Simulation summary

SrPd₂Al₃ (No. 191), in the unit cell of SrCu₂Al₃ by LDA → density of states within about 0.2 eV of the Fermi level 0.614 states/eV per atom
TaNi2As2 (P-3m1) by r2SCAN+rVV10 → density of states within about 0.2 eV of the Fermi level 0.410 states/eV per atom
AuGeTe₄ (No. 12), (010) in-plane biaxial strain of +2.4% by rev-vdW-DF2 → density of states within about 0.2 eV of the Fermi level 0.568 states/eV per atom, mean in-plane stress, positive in tension 1.403 GPa
WRu₂Zn (No. 225) by WC → density of states within about 0.2 eV of the Fermi level 0.156 states/eV per atom, mean Fermi velocity 5.142 10⁵ m/s
Zr₂S (No. 194) by mBEEF → density of states within about 0.2 eV of the Fermi level 0.390 states/eV per atom
AgIr₇ (No. 123), (110) in-plane biaxial strain of -1% by HSE12s+SOC → density of states within about 0.2 eV of the Fermi level 0.665 states/eV per atom, energy relative to the unstrained cell 4.756 meV/atom, mean in-plane stress, positive in tension -5.519 GPa
PdNiSn₄ (No. 123) by r2SCAN+rVV10 → density of states within about 0.2 eV of the Fermi level 0.396 states/eV per atom
Ti₂CGe MAX phase, (10-10) in-plane biaxial strain of +0.5% by HSE06 → density of states within about 0.2 eV of the Fermi level 0.290 states/eV per atom, energy relative to the unstrained cell 0.800 meV/atom, mean in-plane stress, positive in tension 1.950 GPa
MoMn₂Al (No. 225), (001) biaxial strain, ε∥ = -4.5%, ε⊥ = 0 by LDA (VWN) → density of states within about 0.2 eV of the Fermi level 0.900 states/eV per atom, mean Fermi velocity 2.223 10⁵ m/s, spin polarisation near the Fermi level -61.91 %, largest spin moment on one atom 0.604 μB
Ni₃Ge (No. 194), -2.4% strain applied along the [1-100] axis by PBEsol → density of states within about 0.2 eV of the Fermi level 0.702 states/eV per atom, energy relative to the unstrained cell 5.209 meV/atom, uniaxial stress, positive in tension -6.272 GPa
Mg₃Ir₂RhSn₃ (No. 189), in the unit cell of Mg₃Ir₂RhGa₃ by HSE06 → density of states within about 0.2 eV of the Fermi level 0.281 states/eV per atom
CaYCuAl (No. 216) by r2SCAN+rVV10 → density of states within about 0.2 eV of the Fermi level 0.542 states/eV per atom, mean Fermi velocity 5.260 10⁵ m/s
Nb₃Hg (No. 223) by vdW-DF2 → density of states within about 0.2 eV of the Fermi level 1.731 states/eV per atom
CoB (cobalt monoboride) (No. 194), in the unit cell of IrB by LDA → density of states within about 0.2 eV of the Fermi level 0.322 states/eV per atom, mean Fermi velocity 3.618 10⁵ m/s, largest spin moment on one atom 0.000 μB
Ag₃BiS₄ (No. 12) by PBEsol → density of states within about 0.2 eV of the Fermi level 0.375 states/eV per atom
CuGaSn (No. 69) by BLYP → density of states within about 0.2 eV of the Fermi level 0.371 states/eV per atom
TaMo₆ (No. 166), (0001) in-plane biaxial strain of -2% by HSE06 → density of states within about 0.2 eV of the Fermi level 0.361 states/eV per atom, energy relative to the unstrained cell 18.11 meV/atom, mean in-plane stress, positive in tension -9.083 GPa
PtPbBiO₆ (No. 149), (0001) biaxial strain, ε∥ = +2.4%, ε⊥ = 0 by PBEsol → density of states within about 0.2 eV of the Fermi level 0.496 states/eV per atom, energy relative to the unstrained cell 14.12 meV/atom, mean in-plane stress, positive in tension 6.248 GPa
BaCaPd (No. 11) by vdW-DF3-opt2 → density of states within about 0.2 eV of the Fermi level 0.498 states/eV per atom
WMnNiAl (No. 216), shear strain of +3% between the [001] and [110] directions by r2SCAN → density of states within about 0.2 eV of the Fermi level 1.063 states/eV per atom, mean Fermi velocity 2.660 10⁵ m/s, energy relative to the unstrained cell 4.631 meV/atom, shear stress 3.921 GPa
LaBr₂ (lanthanum(II) bromide) (No. 160), (0001) in-plane biaxial strain of +2.4% by r2SCAN+D3(BJ) (remark: doubtful: the average over energy may be far from the value at the Fermi level itself, and can even change the other way) → density of states within about 0.2 eV of the Fermi level 1.534 states/eV per atom
LaRuAsO (No. 129) by vdW-DF-C09 → density of states within about 0.2 eV of the Fermi level 0.286 states/eV per atom
Ir₂Te (No. 194) by r2SCAN → density of states within about 0.2 eV of the Fermi level 0.850 states/eV per atom
Eu₂Pd₃ (No. 71) by PBEsol → density of states within about 0.2 eV of the Fermi level 4.016 states/eV per atom, spin polarisation near the Fermi level 93.22 %, shear modulus (Hill average) 27.31 GPa, Young's modulus (Hill average) 74.05 GPa, largest spin moment on one atom 6.717 μB, Poisson's ratio (Hill average) 0.356
La₂Al₂Te (No. 166) by LDA → density of states within about 0.2 eV of the Fermi level 0.418 states/eV per atom
Co₄HfNbSi₄ (No. 65), +1.6% strain applied along the [100] axis by optB86b-vdW → density of states within about 0.2 eV of the Fermi level 0.518 states/eV per atom
Ga₃B₂Bi₅ (No. 119) by PBEsol → density of states within about 0.2 eV of the Fermi level 0.152 states/eV per atom, shear modulus (Hill average) 24.92 GPa, Young's modulus (Hill average) 64.56 GPa, elastic constant C11 84.42 GPa, elastic constant C12 33.44 GPa, elastic constant C13 39.48 GPa
CuAl7 (P4/mmm) by r2SCAN (remark: doubtful) → density of states within about 0.2 eV of the Fermi level 0.335 states/eV per atom
TaMn₄Ru (No. 216), (111) in-plane biaxial strain of -2% by HISS → density of states within about 0.2 eV of the Fermi level 0.483 states/eV per atom, energy relative to the unstrained cell 16.58 meV/atom, mean in-plane stress, positive in tension -11.24 GPa
MgNiCuZn (No. 216), pressurized to 5 GPa by LDA → density of states within about 0.2 eV of the Fermi level 0.381 states/eV per atom, mean Fermi velocity 8.373 10⁵ m/s
Ga (elemental gallium) (No. 63) by r2SCAN → density of states within about 0.2 eV of the Fermi level 0.327 states/eV per atom, mean Fermi velocity 14.55 10⁵ m/s
AlLaNi₂As₂ (No. 164) by LDA → density of states within about 0.2 eV of the Fermi level 0.154 states/eV per atom